DFT results

[DFT-r2SCAN] gold(III) phosphate (AuPO4) [I-4]: E_form = -1.4 eV atom⁻¹
[DFT-r2SCAN] Mg2ZrPt [F-43m]: E_form = -0.6 eV atom⁻¹
[r2SCAN+U] Sr4Fe3O10 [P-1]: E_form = -2.3 eV atom⁻¹
[DFT-r2SCAN] Zr4PdGa [I422]: E_form = -0.5 eV atom⁻¹